First-principles data

We ran DFT (PBEsol) on Fe5Si (P-3m1) and found that its elastic constant C13 is 133.8 GPa, its elastic constant C33 is 438.3 GPa, its elastic constant C44 is 84.53 GPa, its largest spin moment on one atom is 2.376 μB, its Poisson's ratio (Hill average) is 0.312 and its longitudinal speed of sound in a polycrystal is 6.772 km/s.
When Co7Cu3 (P3m1) is calculated with HISS (remark: doubtful: the cell isn't fully relaxed), the density of states within about 0.4 eV of the Fermi level is 0.321 states/eV per atom, the spin polarisation near the Fermi level is -31.86 % and the largest spin moment on one atom is 2.176 μB.
We ran MN15 on Pb2MgGeS4 (#25) and found that its calculated band gap is 2.01 eV.
When the point defect V_Na (q = 0) in cesium sodium selenide CsNaSe (#129) (24-atom cell) is calculated with DFT (PBEsol) (remark: doubtful: the moment doesn't fit the electron count, so bands are partly filled on this k-mesh), the net spin moment of the cell is 0.801 μB and the largest spin moment on one atom is 0.126 μB.
We ran HSE06+D3(BJ) on the point defect Hg_S (q = 0) (next to 2 Hg) in cadmium mercury sulfide CdHg5S6 (#1) (24-atom cell, from the pure elements) (remark: doubtful: it includes the strain energy of another functional's geometry) and found that its formation energy is 2.14 eV.
When a (100) slab of intermetallic Ti2TaNi2Al5 (#127) (4.3 Å film) is calculated with PET-OMat-S (machine-learned potential), the surface energy is 1.69 J/m².
When the point defect V_O (q = 0) in lanthanum gallium oxide La3GaO (#12) (30-atom cell, from the pure elements) is calculated with DFT (LDA) (remark: doubtful: it includes the strain energy of another functional's geometry), the formation energy is 6.25 eV.
When a (110) slab of CdSbSe2I (#12) (7.9 Å film) is calculated with rev-vdW-DF2, the ionization energy is 6.09 eV.
When a (100) slab of LaInOSe2 (#129) (4.1 Å film) is calculated with hybrid DFT (HSE06), the mean distance to the nearest neighbour is 2.408 Å, the distance between the film's outermost nuclei is 3.041 Å and the shortest distance between two atoms is 2.214 Å.
When the point defect Cu_Ni in nickel fluoride NiF2 (#65) (1 in 8) is calculated with PBEsol+U, the net spin moment of the cell is 1 μB and the largest spin moment on one atom is 1.760 μB.
When the zirconium chromium tantalum carbide ZrCrTa2C4 (#12) is calculated with MACE-MPA-0 (machine-learned potential), the volume is 11.0 Å³ per atom.
We ran r2SCAN-L on As substituting for Mo in A15 Mo3Al (Pm-3n) (1 in 24) and found that its density of states within about 0.4 eV of the Fermi level is 0.531 states/eV per atom.
When the point defect Bi_Si (site 8 of 8) in Si4CGe3 (#25) (6.25% Bi) is calculated with DFT (PBEsol), the density of states within about 0.4 eV of the Fermi level is 0.128 states/eV per atom.
When a (001) slab of barium platinum phosphide Ba4PtP (about 10 Å thick (on the ordered crystal's own axes), with Au for the outermost Pt) is calculated with HSEsol, the density of states within about 0.2 eV of the Fermi level is 0.800 states/eV per atom.
We ran DFT (PBEsol) on the point defect Hf_Zr (8-fold site) in zirconium lead telluride Zr5Pb3Te (#193) (1 in 20) and found that its substitution energy is 0.42 eV.
We ran DFT (PBEsol) on a (110) slab of zirconium cobalt silicide Zr2Co3Si4 (#64) (7.2 Å film) and found that its surface energy is 2.48 J/m².